amorphous gallium zinc oxide with an atomic Ga:Zn ratio of 1:5, O atom (of a hydroxyl; neighbours Zn at 1.95 Å (which has 4 O), Zn at 2.00 Å (4 O); H at 0.983 Å; 0.98 Å from the defect) at interstitial H (charge +1; as a hydroxyl; nearest metals Zn at 2.4 Å, Zn at 2.6 Å, Zn at 3.1 Å, Ga at 3.1 Å and Zn at 3.1 Å); LAK on r²SCAN geometries (remark: such values missed their lab check; a learned potential made the glass); electric quadrupole coupling constant C_Q of the O-17 nucleus: 6.66 MHz; electric field gradient asymmetry parameter: 0.63
amorphous InGaZnO_x (In/Ga/Zn molar ratio 5/1/3), O atom (bonded to 2 In and 1 Zn; 3.67 Å from the defect) at interstitial H (charge +1; as a hydroxyl; nearest metals Ga at 2.5 Å, In at 2.6 Å, In at 2.6 Å, In at 2.9 Å and In at 3.1 Å); LAK on r²SCAN geometries (remark: such values missed their lab check; a learned potential made the glass); electric quadrupole coupling constant C_Q of the O-17 nucleus: 3.98 MHz
amorphous InGaZnO_x (In/Ga/Zn molar ratio 4/1/1), O atom (bonded to 4 In at 2.19 to 2.22 Å), defect-free quenched configuration #5; HSE06 on r²SCAN geometries (remark: such values missed their lab check; a learned potential made the glass); electric quadrupole coupling constant C_Q of the O-17 nucleus: 3.98 MHz
amorphous InGaZnO_x (In/Ga/Zn molar ratio 5/1/6), O atom (bonded to 2 In and 2 Zn; 3.66 Å from the defect) at an O vacancy holding two H (charge 0; as one H on metal and a hydroxyl; the missing O was bonded to 2 In and 1 Ga; nearest metals Ga at 1.9 Å, In at 2.3 Å, In at 2.5 Å, Zn at 3.2 Å and Zn at 3.8 Å); HSE06 on r²SCAN geometries (remark: such values missed their lab check; a learned potential made the glass; it may ionize in a larger cell); electric quadrupole coupling constant C_Q of the O-17 nucleus: -2.48 MHz
amorphous InGaZnO_x (In/Ga/Zn molar ratio 10/1/1), O atom (bonded to 3 In; 3.51 Å from the defect) at an O vacancy holding two H (charge 0; as two H on metals; the missing O was bonded to 2 In and 1 Ga; nearest metals In at 1.8 Å, In at 2.1 Å, Ga at 2.9 Å, In at 3.2 Å and In at 3.5 Å); r2SCAN (remark: such values missed their lab check; a learned potential made the glass); electric quadrupole coupling constant C_Q of the O-17 nucleus: 4.91 MHz; electric field gradient asymmetry parameter: 0.70
amorphous InGaZnO_x (In/Ga/Zn molar ratio 3/2/1), O atom (bonded to 3 In and 1 Ga at 2.09 to 2.24 Å), defect-free quenched configuration #4; r2SCAN (remark: such values missed their lab check; a learned potential made the glass); electric quadrupole coupling constant C_Q of the O-17 nucleus: 2.62 MHz; electric field gradient asymmetry parameter: 0.42
amorphous InGaZnO_x (In/Ga/Zn molar ratio 2/3/1), O atom (of a hydroxyl; neighbours Ga at 1.87 Å (which has 4 O), Ga at 2.26 Å (5 O), In at 2.32 Å (6 O); H at 0.993 Å; 0.99 Å from the defect) at interstitial H (charge +1; as a hydroxyl; nearest metals Zn at 2.3 Å, Zn at 2.4 Å, Ga at 2.4 Å, Ga at 2.5 Å and In at 3.0 Å); r2SCAN (remark: such values missed their lab check; a learned potential made the glass); electric quadrupole coupling constant C_Q of the O-17 nucleus: -4.36 MHz; electric field gradient asymmetry parameter: 0.68
amorphous In<sub>2</sub>O<sub>3</sub>, O atom (bonded to 4 In; 2.69 Å from the defect) at an O vacancy (charge +2; the missing O was bonded to 3 In; nearest metals In at 2.2 Å, In at 2.3 Å, In at 2.4 Å, In at 3.1 Å and In at 3.2 Å); LAK on r²SCAN geometries (remark: such values missed their lab check; a learned potential made the glass); electric quadrupole coupling constant C_Q of the O-17 nucleus: -2.15 MHz
amorphous indium gallium oxide with an atomic In:Ga ratio of 1:2, O atom (of a hydroxyl; neighbours Ga at 1.86 Å (which has 4 O), Ga at 1.90 Å (4 O); H at 0.999 Å; 1.0 Å from the defect) at interstitial H (charge -1; as a hydroxyl; nearest metals Ga at 2.4 Å, Ga at 2.5 Å, Ga at 2.5 Å, In at 2.9 Å and Ga at 3.2 Å); LAK on r²SCAN geometries (remark: such values missed their lab check; a learned potential made the glass; metals trap two of the electrons, and in HSE06 such forms are almost never as stable as charge +1); electric quadrupole coupling constant C_Q of the O-17 nucleus: 6.25 MHz; electric field gradient asymmetry parameter: 0.55
amorphous gallium zinc oxide with an atomic Ga:Zn ratio of 1:2, O atom (bonded to 1 Ga and 2 Zn; 3.44 Å from the defect) at an O vacancy with one H 3.9 Å away (charge -1; as H on metal; the missing O was bonded to 4 Zn; the metals nearest to the vacant site are Zn at 1.6 Å, Zn at 1.8 Å, Zn at 1.9 Å, Zn at 2.1 Å and Zn at 2.9 Å); LAK on r²SCAN geometries (remark: such values missed their lab check; a learned potential made the glass; it may ionize in a larger cell; metals trap two of the electrons, and in HSE06 such forms are almost never as stable as charge +1); electric quadrupole coupling constant C_Q of the O-17 nucleus: 3.70 MHz
amorphous indium gallium oxide with an atomic In:Ga ratio of 1:1, O atom (bonded to 3 In and 1 Ga; to 2 In and 1 Ga without the defect; 3.84 Å from the defect) at interstitial H (charge -1; as a hydroxyl; nearest metals In at 2.4 Å, Ga at 2.6 Å, In at 2.8 Å, Ga at 3.1 Å and Ga at 3.3 Å); HSE06 on r²SCAN geometries (remark: such values missed their lab check; a learned potential made the glass; metals trap two of the electrons, and in HSE06 such forms are almost never as stable as charge +1); electric quadrupole coupling constant C_Q of the O-17 nucleus: 2.94 MHz
amorphous InGaZnO_x (In/Ga/Zn molar ratio 3/1/2), O atom (bonded to 2 In, 1 Ga and 1 Zn; 2.57 Å from the defect) at an O vacancy with one H 2.8 Å away (charge -1; as H on metal; the missing O was bonded to 2 In, 1 Ga and 1 Zn; the metals nearest to the vacant site are In at 1.5 Å, In at 2.1 Å, Zn at 2.2 Å, Ga at 2.2 Å and Ga at 3.4 Å); HSE06 on r²SCAN geometries (remark: such values missed their lab check; a learned potential made the glass; metals trap two of the electrons, and in HSE06 such forms are almost never as stable as charge +1); electric quadrupole coupling constant C_Q of the O-17 nucleus: -2.64 MHz
amorphous indium gallium oxide with an atomic In:Ga ratio of 2:1, O atom (bonded to 3 Ga; 2.66 Å from the defect) at an O vacancy holding two H (charge +2; as one H on metal and a hydroxyl; the missing O was bonded to 2 In and 2 Ga; nearest metals Ga at 1.8 Å, Ga at 1.9 Å, In at 2.7 Å, In at 3.2 Å and Ga at 3.5 Å); HSE06 on r²SCAN geometries (remark: such values missed their lab check; a learned potential made the glass; includes a lasting rearrangement of the glass); electric quadrupole coupling constant C_Q of the O-17 nucleus: 5.57 MHz
amorphous indium zinc oxide with an atomic In:Zn ratio of 1:1, O atom (bonded to 4 In; 3.51 Å from the defect) at an O vacancy with one H 4.1 Å away (charge -1; as H on metal; the missing O was bonded to 2 In and 2 Zn; the metals nearest to the vacant site are Zn at 1.6 Å, In at 1.8 Å, In at 2.5 Å, In at 3.1 Å and Zn at 3.3 Å); LAK on r²SCAN geometries (remark: such values missed their lab check; a learned potential made the glass; metals trap two of the electrons, and in HSE06 such forms are almost never as stable as charge +1); electric quadrupole coupling constant C_Q of the O-17 nucleus: 2.28 MHz
amorphous gallium zinc oxide with an atomic Ga:Zn ratio of 2:1, O atom (bonded to 3 Ga at 1.85 to 1.90 Å), defect-free quenched configuration #6; r2SCAN (remark: such values missed their lab check; a learned potential made the glass); electric quadrupole coupling constant C_Q of the O-17 nucleus: 5.74 MHz; electric field gradient asymmetry parameter: 0.49
amorphous indium zinc oxide with an atomic In:Zn ratio of 1:2, O atom (bonded to 1 In and 3 Zn; 3.14 Å from the defect) at interstitial H (charge -1; as H on metal; nearest metals Zn at 1.6 Å, Zn at 1.7 Å, Zn at 3.2 Å, Zn at 3.2 Å and Zn at 3.2 Å); r2SCAN (remark: such values missed their lab check; a learned potential made the glass; usually not the lowest form at this charge); electric quadrupole coupling constant C_Q of the O-17 nucleus: -1.80 MHz; electric field gradient asymmetry parameter: 0.49
amorphous InGaZnO_x (In/Ga/Zn molar ratio 2/1/2), O atom (bonded to 3 In and 1 Ga; 3.29 Å from the defect) at an O vacancy (charge +2; the missing O was bonded to 2 In and 1 Zn; nearest metals In at 1.7 Å, In at 2.4 Å, Zn at 2.8 Å, Ga at 3.1 Å and Zn at 3.5 Å); LAK on r²SCAN geometries (remark: such values missed their lab check; a learned potential made the glass); electric quadrupole coupling constant C_Q of the O-17 nucleus: 0.88 MHz
amorphous Ga-Zn oxide (Ga:Zn = 5:1), O atom (bonded to 3 Ga; 2.45 Å from the defect) at an O vacancy holding one H (charge +1; as H on metal; the missing O was bonded to 3 Ga; nearest metals Ga at 1.6 Å, Ga at 2.0 Å, Ga at 3.0 Å, Ga at 3.1 Å and Zn at 3.3 Å); LAK on r²SCAN geometries (remark: such values missed their lab check; a learned potential made the glass; includes a lasting rearrangement of the glass); electric quadrupole coupling constant C_Q of the O-17 nucleus: 5.13 MHz
amorphous indium gallium oxide with an atomic In:Ga ratio of 3:1, O atom (bonded to 2 In and 1 Ga; 3.97 Å from the defect) at interstitial H (charge -1; as H on metal; nearest metals In at 1.9 Å, In at 1.9 Å, In at 2.4 Å, In at 3.1 Å and In at 3.2 Å); LAK on r²SCAN geometries (remark: such values missed their lab check; a learned potential made the glass; usually not the lowest form at this charge); electric quadrupole coupling constant C_Q of the O-17 nucleus: -3.05 MHz
amorphous indium gallium oxide with an atomic In:Ga ratio of 1:5, O atom (bonded to 2 In and 1 Ga at 1.87 to 2.13 Å), defect-free quenched configuration #6; r2SCAN (remark: such values missed their lab check; a learned potential made the glass); electric quadrupole coupling constant C_Q of the O-17 nucleus: 4.80 MHz; electric field gradient asymmetry parameter: 0.78
amorphous In-Zn oxide (In:Zn = 1:5), O atom (bonded to 4 Zn at 1.93 to 2.00 Å), defect-free, quenched sample 5; HSE06 on r²SCAN geometries (remark: such values missed their lab check; a learned potential made the glass); electric quadrupole coupling constant C_Q of the O-17 nucleus: -1.80 MHz
amorphous indium zinc oxide with an atomic In:Zn ratio of 2:1, O atom (bonded to 2 In and 2 Zn; 3.80 Å from the defect) at an O vacancy (charge +2; the missing O was bonded to 3 In and 1 Zn; nearest metals In at 2.3 Å, Zn at 2.4 Å, In at 2.7 Å, In at 2.8 Å and In at 3.0 Å); LAK on r²SCAN geometries (remark: such values missed their lab check; a learned potential made the glass; includes a lasting rearrangement of the glass); electric quadrupole coupling constant C_Q of the O-17 nucleus: 2.51 MHz
amorphous InGaZnO_x (In/Ga/Zn molar ratio 3/1/1), O atom (bonded to 3 In; 3.11 Å from the defect) at interstitial H (charge -1; as H on metal; nearest metals Zn at 1.6 Å, In at 2.3 Å, In at 2.6 Å, Zn at 3.7 Å and Ga at 3.7 Å); HSE06 on r²SCAN geometries (remark: such values missed their lab check; a learned potential made the glass; usually not the lowest form at this charge; includes a lasting rearrangement of the glass); electric quadrupole coupling constant C_Q of the O-17 nucleus: 4.29 MHz
amorphous In-Ga-Zn oxide (In:Ga:Zn = 1:1:4), O atom (bonded to 4 Zn; 3.07 Å from the defect) at an O vacancy with one H 3.8 Å away (charge -1; as H on metal; the missing O was bonded to 1 In, 1 Ga and 2 Zn; the metals nearest to the vacant site are Zn at 1.6 Å, In at 1.6 Å, Zn at 2.1 Å, Zn at 2.4 Å and Ga at 2.9 Å); r2SCAN (remark: such values missed their lab check; a learned potential made the glass; it may ionize in a larger cell; metals trap two of the electrons, and in HSE06 such forms are almost never as stable as charge +1); electric quadrupole coupling constant C_Q of the O-17 nucleus: -2.48 MHz; electric field gradient asymmetry parameter: 0.79